crystal & case & functional & remark & result \\
\hline
pristine copper (111) substrate & S atom (bonded to 4 F, and to Cu of the surface) of intact adsorbed SF4, adsorbate coverage of 1.14 per nm² & PBEsol ΔSCF on r2SCAN+rVV10 geometries & not checked against measurements & core-level S 2p3/2 binding-energy shift (relative to S bonded to 4 F in gaseous SF4, after adding the adsorbate-free surface's work function) -4.45 eV \\
bare W(110) & S atom (bonded to 4 W of the surface) of reacted SF4 (split into S (on W) and 4 × F (on W)), coverage 0.88 per nm² & PBEsol ΔSCF on r2SCAN+rVV10 geometries & not checked against measurements; other products may be lower & core-level S 2p3/2 binding-energy shift (relative to S bonded to 4 F in gaseous SF4, after adding the adsorbate-free surface's work function) -10.08 eV \\
bare wurtzite ZnO(10-10) & S atom (bonded to H and C, and to Zn of the surface) of intact adsorbed EtSH, coverage 0.75 per nm² & HSE06 ΔSCF on r2SCAN+rVV10 geometries & not checked against measurements; at best metastable, as a reacted form is lower & core-level S 2p3/2 binding-energy shift (relative to S bonded to H and C in gaseous EtSH) 0.45 eV \\